Q: What does DFT-PBEsol give for the band of the C-C stretch of CH bonded to two C and Ru (the lower in wavenumber of 2 such; one mode per cell) at the reacting site after the step RuCp2 → Ru(C5H5)* + C5H5* on Ir(111) surface with a (2×2) overlayer of O in fcc hollows at 0.25 ML coverage (cell area 1.0 nm²) (remark: the product may have lower forms)?
A: The bond length averaged over the stretching bonds is 1.432 Å.